Calculated properties

r²SCAN gives YCo2BeSi (P4/mmm) a D_calc of 5.84 g/cc, an energy above the convex hull of competing phases of 69 meV atom⁻¹, a crystal binding energy relative to isolated atoms of 4.84 eV atom⁻¹ and an electronic DOS g(EF) of 0.44 per eV per atom.
r²SCAN predicts that triclinic Hg4[B3O5(OH)]2·H2O (P1, triclinic) has a D_calc of 4.87 g/cc and a crystal binding energy relative to isolated atoms of 4.89 eV atom⁻¹.
r²SCAN gives alpha-TeO2 (P41212, tetragonal) a D_calc of 5.86 g/cc, an energy above the convex hull of competing phases of -63 meV atom⁻¹ and a crystal binding energy relative to isolated atoms of 3.71 eV atom⁻¹. Experimentally, TeO2 (P41212) has a density of 5.9 g/cm³ (paratellurite, single crystal, 293 K) and a cohesive energy of 3.57 eV per atom (heats of formation).
r²SCAN gives monoclinic Hg2InSe3I (P21, monoclinic) a D_calc of 6.59 g/cc, an energy above the convex hull of competing phases of 24 meV atom⁻¹ and a crystal binding energy relative to isolated atoms of 2.18 eV atom⁻¹.
r²SCAN predicts that trigonal PbPtSe (P3121, trigonal) has a D_calc of 11.29 g/cc, a crystal binding energy relative to isolated atoms of 4.13 eV atom⁻¹ and an electronic DOS g(EF) of 0.318 per eV per atom.
r2SCAN+rVV10 predicts that triclinic NaSn(SO4)F (P-1, triclinic) has a D_calc of 3.80 g/cc, an energy above the convex hull of competing phases of 70 meV atom⁻¹ and a crystal binding energy relative to isolated atoms of 4.41 eV atom⁻¹.
r2SCAN+rVV10 predicts that Cs2PdAs2 (Cmcm) has a D_calc of 5.50 g/cc, an energy above the convex hull of competing phases of 223 meV atom⁻¹, a crystal binding energy relative to isolated atoms of 2.86 eV atom⁻¹ and an electronic DOS g(EF) of 0.82 per eV per atom.
r²SCAN predicts that cubic LiPd2As (Fm-3m, cubic) has a D_calc of 8.67 g/cc, an energy above the convex hull of competing phases of 51 meV atom⁻¹, a crystal binding energy relative to isolated atoms of 3.67 eV atom⁻¹ and an electronic DOS g(EF) of 0.48 per eV per atom.